Q: What does DFT (LDA) give for a (001) film of Ni$_5$Pt$_6$Mo (thickness ≈ 11 Å, indexed as {110} in the underlying tetragonal cell, Pd substituted for the outermost Ni)?
A: The magnetization M is 0.12 μB per atom.

Q: What does PET-OMat-S (machine-learned potential) give for Ca substituting for Ti in tetragonal SrTiO3 in I4/mcm (1 in 8)?
A: The substitution energy E$_{sub}$ is 5.99 eV.